Calculated properties

## neutral Kr atom interacting with a neutral Re atom in vacuum, Φ = V/V_C, with V_C the bare-nucleus Coulomb repulsion, lowest electronic state found
scalar-relativistic r2SCAN results
remark: not checked against measurements; lacks spin-orbit coupling, which matters here
screening function at an interatomic distance of 1.1 Å: 0.00408
screening function at an interatomic distance of 1.2 Å: 0.00290
screening function at an interatomic distance of 1.3 Å: 0.00209
screening function at an interatomic distance of 1.4 Å: 0.00149
screening function at an interatomic distance of 1.5 Å: 0.00107
screening function at an interatomic distance of 1.6 Å: 0.000769

## an isolated pair of neutral Cl and La atoms, lowest electronic state found, the interaction energy over the bare nuclei's repulsion
scalar-relativistic r2SCAN results
remark: not checked against measurements; r2SCAN's free La atom has a configuration that isn't the lowest in CCSD(T)
screening function at an interatomic distance of 1.6 Å: 0.00144
screening function at an interatomic distance of 1.8 Å: 0.000352
screening function at an interatomic distance of 2 Å: -0.000303
screening function at an interatomic distance of 2.2 Å: -0.000687

## neutral He atom interacting with a neutral Sr atom in vacuum, Φ = V/V_C, with V_C the bare-nucleus Coulomb repulsion, lowest electronic state found
scalar-relativistic r2SCAN results
remark: not checked against measurements
screening function at an interatomic distance of 1.3 Å: 0.0105
screening function at an interatomic distance of 1.4 Å: 0.00799
screening function at an interatomic distance of 1.5 Å: 0.00603
screening function at an interatomic distance of 1.6 Å: 0.00456
screening function at an interatomic distance of 1.8 Å: 0.00269
screening function at an interatomic distance of 2 Å: 0.00172

## neutral Cl atom interacting with a neutral Mn atom in vacuum, Φ = V/V_C, with V_C the bare-nucleus Coulomb repulsion, lowest electronic state found
scalar-relativistic r2SCAN results
remark: not checked against measurements
screening function at an interatomic distance of 0.2 Å: 0.266
screening function at an interatomic distance of 0.25 Å: 0.211
screening function at an interatomic distance of 0.3 Å: 0.166
screening function at an interatomic distance of 0.35 Å: 0.131
screening function at an interatomic distance of 0.4 Å: 0.105
screening function at an interatomic distance of 0.45 Å: 0.0847

## neutral Cl atom interacting with a neutral Sb atom in vacuum, Φ = V/V_C, with V_C the bare-nucleus Coulomb repulsion, lowest electronic state found
scalar-relativistic r2SCAN results
remark: not checked against measurements
screening function at an interatomic distance of 2 Å: -0.000303
screening function at an interatomic distance of 2.2 Å: -0.000545

## an isolated pair of neutral Na and Kr atoms, lowest electronic state found, the interaction energy over the bare nuclei's repulsion
scalar-relativistic r2SCAN results
remark: not checked against measurements
screening function at an interatomic distance of 1.8 Å: 0.00156
screening function at an interatomic distance of 2 Å: 0.000852
screening function at an interatomic distance of 2.2 Å: 0.000467
screening function at an interatomic distance of 2.4 Å: 0.000263
screening function at an interatomic distance of 2.6 Å: 0.000155
screening function at an interatomic distance of 2.8 Å: 9.74e-05

## an isolated pair of neutral P and I atoms, lowest electronic state found, the interaction energy over the bare nuclei's repulsion
scalar-relativistic r2SCAN results
remark: not checked against measurements
screening function at an interatomic distance of 2 Å: -0.000176
screening function at an interatomic distance of 2.2 Å: -0.000456

## neutral Te atom interacting with a neutral Bi atom in vacuum, Φ = V/V_C, with V_C the bare-nucleus Coulomb repulsion, lowest electronic state found
scalar-relativistic r2SCAN results
remark: not checked against measurements
screening function at an interatomic distance of 0.9 Å: 0.00876
screening function at an interatomic distance of 1 Å: 0.00620
screening function at an interatomic distance of 1.1 Å: 0.00439

## neutral Li atom interacting with a neutral Cl atom in vacuum, Φ = V/V_C, with V_C the bare-nucleus Coulomb repulsion, lowest electronic state found
scalar-relativistic r2SCAN results
remark: not checked against measurements
screening function at an interatomic distance of 1.2 Å: 0.0106
screening function at an interatomic distance of 1.3 Å: 0.00440
screening function at an interatomic distance of 1.4 Å: -0.000515
screening function at an interatomic distance of 1.5 Å: -0.00433

## neutral H atom interacting with a neutral Ba atom in vacuum, Φ = V/V_C, with V_C the bare-nucleus Coulomb repulsion, lowest electronic state found
scalar-relativistic r2SCAN results
remark: not checked against measurements
screening function at an interatomic distance of 0.6 Å: 0.0685
screening function at an interatomic distance of 0.7 Å: 0.0503
screening function at an interatomic distance of 0.8 Å: 0.0365
screening function at an interatomic distance of 0.9 Å: 0.0264
screening function at an interatomic distance of 1 Å: 0.0189
screening function at an interatomic distance of 1.1 Å: 0.0133

## an isolated pair of neutral In and Pb atoms, lowest electronic state found, the interaction energy over the bare nuclei's repulsion
scalar-relativistic r2SCAN results
remark: not checked against measurements; lacks spin-orbit coupling, which matters here
screening function at an interatomic distance of 1.2 Å: 0.00302
screening function at an interatomic distance of 1.3 Å: 0.00212
screening function at an interatomic distance of 1.4 Å: 0.00148
screening function at an interatomic distance of 1.5 Å: 0.00103
screening function at an interatomic distance of 1.6 Å: 0.000712
screening function at an interatomic distance of 1.8 Å: 0.000326

## neutral Ni atom interacting with a neutral Cu atom in vacuum, Φ = V/V_C, with V_C the bare-nucleus Coulomb repulsion, lowest electronic state found
scalar-relativistic r2SCAN results
remark: not checked against measurements
screening function at an interatomic distance of 0.25 Å: 0.183
screening function at an interatomic distance of 0.3 Å: 0.142
screening function at an interatomic distance of 0.35 Å: 0.113
screening function at an interatomic distance of 0.4 Å: 0.0881
screening function at an interatomic distance of 0.45 Å: 0.0677
screening function at an interatomic distance of 0.5 Å: 0.0527

## neutral Sn atom interacting with a neutral Sb atom in vacuum, Φ = V/V_C, with V_C the bare-nucleus Coulomb repulsion, lowest electronic state found
scalar-relativistic r2SCAN results
remark: not checked against measurements
screening function at an interatomic distance of 0.35 Å: 0.0896
screening function at an interatomic distance of 0.4 Å: 0.0714
screening function at an interatomic distance of 0.45 Å: 0.0584
screening function at an interatomic distance of 0.5 Å: 0.0482
screening function at an interatomic distance of 0.6 Å: 0.0329
screening function at an interatomic distance of 0.7 Å: 0.0224

## an isolated pair of neutral Se and Os atoms, lowest electronic state found, the interaction energy over the bare nuclei's repulsion
scalar-relativistic r2SCAN results
remark: not checked against measurements
screening function at an interatomic distance of 0.35 Å: 0.0831
screening function at an interatomic distance of 0.4 Å: 0.0650
screening function at an interatomic distance of 0.45 Å: 0.0516
screening function at an interatomic distance of 0.5 Å: 0.0410
screening function at an interatomic distance of 0.6 Å: 0.0257
screening function at an interatomic distance of 0.7 Å: 0.0167

## neutral Sc atom interacting with a neutral Pt atom in vacuum, Φ = V/V_C, with V_C the bare-nucleus Coulomb repulsion, lowest electronic state found
scalar-relativistic r2SCAN results
remark: not checked against measurements; lacks spin-orbit coupling, which matters here
screening function at an interatomic distance of 1.6 Å: 0.000133
screening function at an interatomic distance of 1.8 Å: -0.000260
screening function at an interatomic distance of 2 Å: -0.000439

## neutral Cr atom interacting with a neutral In atom in vacuum, Φ = V/V_C, with V_C the bare-nucleus Coulomb repulsion, lowest electronic state found
scalar-relativistic r2SCAN results
remark: not checked against measurements
screening function at an interatomic distance of 0.6 Å: 0.0371
screening function at an interatomic distance of 0.7 Å: 0.0245
screening function at an interatomic distance of 0.8 Å: 0.0169
screening function at an interatomic distance of 0.9 Å: 0.0121
screening function at an interatomic distance of 1 Å: 0.00890
screening function at an interatomic distance of 1.1 Å: 0.00659

## neutral Xe atom interacting with a neutral Hf atom in vacuum, Φ = V/V_C, with V_C the bare-nucleus Coulomb repulsion, lowest electronic state found
scalar-relativistic r2SCAN results
remark: not checked against measurements; lacks spin-orbit coupling, which matters here
screening function at an interatomic distance of 1.2 Å: 0.00296
screening function at an interatomic distance of 1.3 Å: 0.00222
screening function at an interatomic distance of 1.4 Å: 0.00166
screening function at an interatomic distance of 1.5 Å: 0.00123
screening function at an interatomic distance of 1.6 Å: 0.000920
screening function at an interatomic distance of 1.8 Å: 0.000512

## an isolated pair of neutral Al and Fe atoms, lowest electronic state found, the interaction energy over the bare nuclei's repulsion
scalar-relativistic r2SCAN results
remark: not checked against measurements
screening function at an interatomic distance of 1 Å: 0.0114
screening function at an interatomic distance of 1.1 Å: 0.00787
screening function at an interatomic distance of 1.2 Å: 0.00538
screening function at an interatomic distance of 1.3 Å: 0.00367
screening function at an interatomic distance of 1.4 Å: 0.00248
screening function at an interatomic distance of 1.5 Å: 0.00160

## an isolated pair of neutral O and Cu atoms, lowest electronic state found, the interaction energy over the bare nuclei's repulsion
scalar-relativistic r2SCAN results
remark: not checked against measurements
screening function at an interatomic distance of 0.125 Å: 0.415
screening function at an interatomic distance of 0.15 Å: 0.359
screening function at an interatomic distance of 0.2 Å: 0.271
screening function at an interatomic distance of 0.25 Å: 0.210
screening function at an interatomic distance of 0.3 Å: 0.169
screening function at an interatomic distance of 0.35 Å: 0.137

## neutral O atom interacting with a neutral Se atom in vacuum, Φ = V/V_C, with V_C the bare-nucleus Coulomb repulsion, lowest electronic state found
scalar-relativistic r2SCAN results
remark: not checked against measurements
screening function at an interatomic distance of 0.15 Å: 0.350
screening function at an interatomic distance of 0.2 Å: 0.268
screening function at an interatomic distance of 0.25 Å: 0.214
screening function at an interatomic distance of 0.3 Å: 0.172
screening function at an interatomic distance of 0.35 Å: 0.136
screening function at an interatomic distance of 0.4 Å: 0.109

## neutral Li atom interacting with a neutral Ba atom in vacuum, Φ = V/V_C, with V_C the bare-nucleus Coulomb repulsion, lowest electronic state found
scalar-relativistic r2SCAN results
remark: not checked against measurements
screening function at an interatomic distance of 2.4 Å: 0.000435
screening function at an interatomic distance of 2.6 Å: 0.000191
screening function at an interatomic distance of 2.8 Å: -8.78e-05
screening function at an interatomic distance of 3 Å: -0.000264

## an isolated pair of neutral Rb and Hf atoms, lowest electronic state found, the interaction energy over the bare nuclei's repulsion
scalar-relativistic r2SCAN results
remark: not checked against measurements; lacks spin-orbit coupling, which matters here
screening function at an interatomic distance of 1.1 Å: 0.00416
screening function at an interatomic distance of 1.2 Å: 0.00301
screening function at an interatomic distance of 1.3 Å: 0.00221
screening function at an interatomic distance of 1.4 Å: 0.00162
screening function at an interatomic distance of 1.5 Å: 0.00120
screening function at an interatomic distance of 1.6 Å: 0.000883

## neutral Al atom interacting with a neutral Rh atom in vacuum, Φ = V/V_C, with V_C the bare-nucleus Coulomb repulsion, lowest electronic state found
scalar-relativistic r2SCAN results
remark: not checked against measurements
screening function at an interatomic distance of 0.2 Å: 0.252
screening function at an interatomic distance of 0.25 Å: 0.193
screening function at an interatomic distance of 0.3 Å: 0.152
screening function at an interatomic distance of 0.35 Å: 0.123
screening function at an interatomic distance of 0.4 Å: 0.101
screening function at an interatomic distance of 0.45 Å: 0.0814

## neutral Y atom interacting with a neutral Pt atom in vacuum, Φ = V/V_C, with V_C the bare-nucleus Coulomb repulsion, lowest electronic state found
scalar-relativistic r2SCAN results
remark: not checked against measurements
screening function at an interatomic distance of 0.8 Å: 0.0119
screening function at an interatomic distance of 0.9 Å: 0.00804
screening function at an interatomic distance of 1 Å: 0.00542